Simulation summary

compound	space group	functional	remark	formation energy [eV/atom]
HgSe3Zn2	C2, monoclinic	DFT (r2SCAN)	-	-0.53
TiMg2	P6/mmm	rSCAN	-	0.24
Li3AgAu2At6	P31m	DFT (r2SCAN)	-	-0.76
Si4TaTiW2	Pmm2, orthorhombic	hybrid DFT (HSE06)	doubtful: it includes the strain energy of another functional's geometry	-0.22
ordered Sn1.5Ge1.5C2	R3m, rhombohedral	PET-OMat-S (machine-learned potential)	-	0.86
ScLaAgCu	F-43m	PET-OMat-S (machine-learned potential)	-	-0.15
YPtInAl4	P4/mmm	hybrid DFT (HSE06)	doubtful: it includes the strain energy of another functional's geometry	-0.69
Mg3RhGa2	Immm	r2SCAN+SOC	-	-0.36
SbGa3Se4TeS	Cm	hybrid DFT (HSE06)	-	-0.47
Bi2HfO6Sr	R3, rhombohedral	WC	doubtful: it includes the strain energy of another functional's geometry	-2.22
C2TaV2	Immm, orthorhombic	hybrid DFT (HSE06)	-	-0.71
BiCaMgSbSr	Cmc21, orthorhombic	PET-OMAD-S (machine-learned potential)	-	-0.89
Al3PtTiW	Amm2, orthorhombic	DFT (r2SCAN)	-	-0.52
In2LiPtTi2	P-6m2, hexagonal	rSCAN	-	-0.38
Mo3WO8	Pm-3m	DFT-PBEsol	-	-1.69
GeO8Si2Ti	Immm, orthorhombic	DFT (r2SCAN)	-	-2.65
AlInY	P63/mmc, hexagonal	DFT-PBEsol	-	-0.49
CuMg3Pt2	Cmmm, orthorhombic	hybrid DFT (HSE06)	-	-0.68
AgCLa2	R-3m, rhombohedral	WC	doubtful: it includes the strain energy of another functional's geometry	-0.07
Mo3S7SeSn	P3m1, trigonal	r2SCAN+D3(BJ)	-	-0.75
BiCaFeHfO6	R3, rhombohedral	DFT (r2SCAN)	not the ground state	-2.47
Pb4SSe2Te	P2/m	PET-OMat-S (machine-learned potential)	-	-0.50
Sn3O4	P21/c	r2SCAN+rVV10	-	-1.65
InPt2SiSr2	P4mm, tetragonal	PET-OMat-S (machine-learned potential)	-	-0.69
BiBrCa3Cl2	P4/mmm, tetragonal	PET-OMAD-S (machine-learned potential)	-	-1.78
copper metastannate	Pmma, orthorhombic	r2SCAN+D3(BJ)	-	-1.20
Na2CuAs	Cmcm	PET-OMat-S (machine-learned potential)	-	-0.37
CNNb2	Cmc21, orthorhombic	OFR2	-	-0.88
ordered TiNiCuIn0.5Al0.5	P-4m2, tetragonal	DFT (r2SCAN)	-	-0.40
Nb2Ru	I4/mmm	hybrid DFT (HSE06)	-	-0.33
AsKOSr2	P4/mmm, tetragonal	DFT-PBEsol	-	-1.50
CdLi2O4Ti	I-4, tetragonal	DFT (r2SCAN)	-	-2.39